When In2S3 in C2/m is calculated with r2SCAN, the me* (DOS) is 1.4 m_0, the effective density of states in the conduction band at 300 K is 4.1e+19 cm⁻³, the CB1–CB2 separation is 1.43 eV, the hole mass is 1.3 m_0, the valence-band density-of-states effective mass is 3.2 m_0 and the VB effective density of states at 300 K is 1.4e+20 cm⁻³.
We ran r2SCAN on rhombohedral Cu6Zn in R-3 and found that its ρλ product along the least favorable axis is 7.46 ×10⁻¹⁶ Ω m².
When UICl2 in Cmcm is calculated with r2SCAN+rVV10, the average Bader volume of U is 21.2 Å^3, the average Bader volume of I is 40.7 Å^3 and the average Bader volume of Cl is 25.1 Å^3.
When orthorhombic La2CuScS5 in Pnma is calculated with r2SCAN, the VB1–VB2 splitting is 0.00 eV.
We ran r2SCAN+U+rVV10 on monoclinic MnGe2F6 in C2/c and found that its average Bader charge of Mn is 1.67 e, its average Bader charge of Ge is 1.49 e and its average Bader charge of F is -0.77 e.
When orthorhombic BaPt2Al5 in Immm is calculated with r2SCAN, the average Bader volume of Ba is 25.8 Å^3, the average Bader volume of Pt is 39.0 Å^3 and the average Bader volume of Al is 11.2 Å^3.
When hexagonal Sc5Pd3 in P6_3/mcm is calculated with r2SCAN, the wavelength of the dip in reflectivity is 390 nm and the minimum reflectance of the dip is 35 %.
We ran r2SCAN+U on MnSnTeO6 in P-31c and found that its size of the spin moment per manganese atom with spin-orbit interaction included is 4.36 Bohr magnetons.
When PbCuAs2O7 in P21/c is calculated with r2SCAN, the V/N is 13.9 A^3/atom.
We ran HSE06 on cubic CuNi5Se8 in F-43m and found that its maximum magnitude of the atomic-sphere moment μ(Ni) is 1.22 Bohr magnetons, its maximum magnitude of the atomic-sphere moment μ(Se) is 0.14 Bohr magnetons and its maximum magnitude of the atomic-sphere moment μ(Cu) is 0.14 Bohr magnetons.
When orthorhombic VCr2Ge in Ama2 is calculated with r2SCAN, the average Bader charge of V is 0.69 e, the average Bader charge of Cr is 0.21 e and the average Bader charge of Ge is -1.12 e.
We ran r2SCAN shifted to the HSE06 gap on Nd6CdSi2S14 in P3 (remark: 4f levels left out) and found that its energy at which direct absorption first reaches 1 per micrometre is 3.26 eV, its computed absorption onset relative to the band gap is 0.56 eV, its energy at which direct absorption first reaches 10 per micrometre is 3.61 eV, its α at 589 nm (direct transitions only) is 0.00 per μm and its ideal solar cell efficiency for a 0.5 μm thick absorber with direct absorption only is 4.2 %.
When La2Pt6Al in P-3m1 is calculated with r2SCAN, the real part of the dielectric constant at a wavelength of 633 nm is 7.2 and the Im(ε) at 633 nm is 26.
When monoclinic ZnMn2Cl6 in C2/c is calculated with HSE06, the maximum magnitude of the atomic-sphere moment μ(Mn) is 4.40 Bohr magnetons.
When monoclinic Li3Ca2OsO6 in C2/m is calculated with HSE06, the computed energy gap is 2.96 eV.
When trigonal Ni3Ge2O5(OH)4 in P31m is calculated with r2SCAN+U+rVV10, the B/G is 2.52, the P-wave velocity VP is 4.98 km/s, the shear wave velocity is 2.54 km/s, the average speed of sound is 2.84 km/s, the θD is 390 K and the κ_min is 1.2 W/m-K.